Calculated properties

Task: estimate the DFT-PBEsol result for the band of the bend of SiH bonded to Ge and two Si (mixed with the bend of SiH bonded to three Si; 3 modes per cell) at the reacting site before the step SiH2Cl2(g) → SiHCl2* + H* (at two bonded surface atoms (bare Ge and bare Ge)) on H-terminated Si(110) (apart from the reaction site) (1.3 nm² supercell).
Answer: mean harmonic wavenumber weighted by IR intensity 590 cm-1

Q: What does HSE06 + Boltzmann transport with a constant mean free path give for CsHg2 (Imma) (r2SCAN structure, axes a < b < c) (remark: the same calculation in r2SCAN missed its lab check)?
A: The apparent carrier concentration from the magnitude of the mean Hall coefficient at 295 K is 10.9 ×10²² cm⁻³ and the Hall mobility at 295 K normalized to a 1 nm mean free path is 0.192 cm²/Vs.

Task: estimate the r2SCAN+rVV10 result for the reaction Zr-O + H2 → Zr-H + H-O of one molecule with one Zr-O bond in amorphous phase of ZrO2 (at one 2.16 Å bond picked for a low product, with the attacked Zr bonded to 6 O, and the leaving O to 3 Zr at angles of 101° and 102° to the bond, in the product) (remark: a learned potential made the glass; other bonds change too; the attacked bond doesn't fully break).
Answer: Bader charge on the attacked Zr atom 2.62 e, net atomic charge of the leaving O from Bader analysis -1.36 e, Bader charge of the molecule's attacking hydrogen -0.56 e and atoms-in-molecules (AIM) net charge of the transferred hydrogen 0.65 e

Task: estimate the harmonic transition-state theory on optB88-vdW//rev-vdW-DF2 result for the conversion of adsorbed Ni(tmeda)Cl2 and adsorbed AlI2 to adsorbed Ni(tmeda)Cl and adsorbed AlClI2 on the Al/Ni termination of NiAl(110) (tmeda: tetramethylethylenediamine) (remark: the same calculation in rev-vdW-DF2 missed its lab check on barriers; further bonds break past the saddle).
Answer: log10(kf/s⁻¹) at 200 °C, per site at unit coverages 13.0, log10(kf/s⁻¹) at 300 °C, per site at unit coverages 13.0 and log10(kf/s⁻¹) at 400 °C, per site at unit coverages 13.0

Task: estimate the r2SCAN + harmonic transition-state theory result for a regular Si-Si bond near the nitrided SiO2/Si(001) interface (1.2 Å into the Si from interface 1, total charge +1, reaction: Si-H-Si → Si-Si + H on a nearby anion) (remark: one path at one site in one model; only H's modes are counted; no tunnelling; not checked against measurements).
Answer: forward kinetic isotope effect, kH/kD, at 125 °C 1.4, forward kinetic isotope effect, kH/kD, at 400 °C 1.4, kinetic isotope effect on the reverse rate constant, kH/kD, at 125 °C 4.7 and kinetic isotope effect on the reverse rate constant, kH/kD, at 400 °C 2.5

Task: estimate the r2SCAN+rVV10 result for one Ir atom on free-standing pristine graphene sheet under 4% biaxial tension (remark: this method missed its lab check).
Answer: binding energy at the most stable site, relative to the free atom (positive = bound) 1.56 eV, saddle-point energy for permeation relative to the free atom 3.20 eV, E_f at the lowest-energy site (μ_Ir = bulk Ir) 6.03 eV and saddle-point energy for Ir permeation through the sheet, relative to bulk Ir 10.79 eV

Task: estimate the harmonic transition-state theory on r2SCAN+rVV10//rev-vdW-DF2 result for the reaction CHCHCHCHCCHO* → CCHCHCHCCHO* + H* on Ir(211) (remark: the same calculation in rev-vdW-DF2 missed its lab check on barriers).
Answer: log10 of the forward rate constant in s⁻¹ at 200 °C 3.7, log10 of the forward rate constant in s⁻¹ at 300 °C 5.4, log10 of the forward rate constant in s⁻¹ at 400 °C 6.7 and 300 °C reverse rate constant per site at unit coverages, log10(k/s⁻¹) 4.1

Task: estimate the r2SCAN ΔSCF on r2SCAN+rVV10 geometries result for an O atom (in OH; bonded to H, and to Si of the surface; accepting an H bond from O) of reacted H2O2 (split into 2 × OH (on Si)) on bare NiSi(010), in the setting Pnma, whose b is the shortest axis (coverage 0.89 per nm²) (remark: its lab check passed, but had no case like this; the thin slab distorts; the surface is metastable, as it has a lower form; other products may be lower).
Answer: binding energy Eb of the oxygen 1s level with respect to the Fermi energy after calibration to one experimental line 532.04 eV

Task: estimate the HSE06 on r2SCAN geometries result for an In atom (neighbours O at 2.09, 2.11, 2.18 and 2.53 Å; nearest metal Zn at 3.16 Å; 2.14 Å from the defect) with the most spin in its sphere at an O vacancy (charge +1; the missing O was bonded to 3 In and 1 Zn; nearest metals In at 2.1 Å, In at 2.5 Å, Zn at 2.6 Å, In at 2.9 Å and Zn at 3.4 Å) in amorphous In-Zn-O with In:Zn = 1:1 (remark: a learned potential made the glass; it may ionize in a larger cell; this form is never the stable one in HSE06).
Answer: local s spin magnetization inside the PAW sphere 0.151 electrons, p-projected spin density integrated over the atomic PAW sphere 0.070 electrons and d spin density integrated over the atom's PAW sphere 0.002 electrons

Task: estimate the r2SCAN on r2SCAN+rVV10 geometries result for a Si atom (bonded to N and 3 C) of intact adsorbed SiMe3(NMe2) on adsorbate-free W(110) (θ = 0.88 nm⁻²).
Answer: ground-state Bader charge of Si 2.83 e, Q_Bader of Si (final state, incl. core-hole charge) 2.02 e and core-hole-induced increase in the adsorbate's Bader electron count (overestimates CT) 0.41

Q: What does DFT-r2SCAN give for an unsupported (111) film with a thickness of 3.07 nm, made of ScAl3 (Pm-3m, #221) (13 monolayers) (remark: this method missed its lab check on elements' work functions)?
A: The Φ is 4.37 eV.

Task: estimate the DFT-r2SCAN result for interstitial O in amorphous In-Ga-Zn oxide (In:Ga:Zn = 5:1:3) (charge -1, with O bonded to Zn at 2.02 Å, In at 2.24 Å, In at 2.32 Å) (remark: a learned potential made the glass).
Answer: net Bader charge of that oxygen atom -0.96 e

Task: estimate the HSE06 on r2SCAN+rVV10 geometries result for a vacuum-separated HfO2 (101) slab containing 8 cation planes and constructed from the non-centrosymmetric orthorhombic structure (space group Pca2_1) (polar direction c, 36 Å² surface cell with 1 H⁺ attached to the negative face and 1 OH⁻ to the positive face) (remark: this method missed its lab check; sensitive to the arrangement of H; the k-mesh can miss a band edge).
Answer: ionisation energy from the bulk band edge (polarisation's positive face) 7.08 eV and bulk-referenced ionization potential of the negatively polarized surface 6.80 eV

Q: What does DFT-r2SCAN give for a Zn atom (with a share of the trapped electrons; neighbours O at 1.88 and 2.07 Å; nearest metal Zn at 2.54 Å; 4.51 Å from the defect) at interstitial H (charge -1; as a hydroxyl; nearest metals Zn at 2.4 Å, Zn at 2.4 Å, Zn at 2.6 Å, Zn at 2.6 Å and Zn at 3.3 Å) in amorphous Ga-Zn oxide (Ga:Zn = 1:5) (remark: not checked against measurements; a learned potential made the glass; it may ionize in a larger cell; metals trap two of the electrons, and in HSE06 such forms are almost never as stable as charge +1; includes a lasting rearrangement of the glass; without the cell's charged background, about 0.2 eV higher per unit of positive charge; with the core hole its sign may differ)?
A: The ΔEB(Zn 1s, initial state) with respect to the pristine-film Zn average is 0.96 eV and the change in the atom's initial-state Zn 1s binding energy on introducing the defect is -0.07 eV.

Q: What does HSE06-D3//r2SCAN+rVV10 give for SiMe2(NMe2)2 adsorbed on hydroxylated anatase TiO2(001), with 4.7 terminal OH per nm² (coverage 0.78 × 10¹⁴ cm⁻², molecular state) (remark: not checked against measurements; the real surface's reconstruction is left out; at best metastable, as a reacted form is lower in r2SCAN+rVV10)?
A: The adsorption energy, defined as E(adsorbate/surface) − E(surface) − E(free adsorbate) is -1.08 eV.

Q: What does rev-vdW-DF2 give for the cyclo[CCCH2CHCCHCHCH2] surface species on rhodium (211)?
A: The nearest surface Rh distance from adsorbate C is 2.06 angstrom, the nearest surface Rh distance from adsorbate H is 1.99 angstrom, the r_max(C–C), adsorbate-internal bonds is 1.53 angstrom and the d(C–H) in the adsorbate is 1.15 angstrom.